DFT results

zincblende GaAs in F-43m, H in an interstitial position neighboring a Be atom occupying a Ga lattice site (H_{i}–Be_{Ga}), charge 0, atom: As with 1 Be at 2.23 Å and 3 Ga at 2.45 Å, 2.2 Å from the defect by r2SCAN meta-GGA => As Bader charge q (ground state) -0.98 e, change in As Bader charge relative to the perfect crystal -0.31 e